First-principles data

InGaZnO4 (indium gallium zinc oxide) (P2/m, No. 10), manganese replacing gallium (Mn(Ga)), with its cations ordered, net spin 4 μB at charge 0 and 5 μB at charge -1 by HISS → mass-weighted displacement ΔQ between the charge states (0/-1) 2.73 amu^½ Å, largest displacement of an atom between the charge states (0/-1) 0.26 Å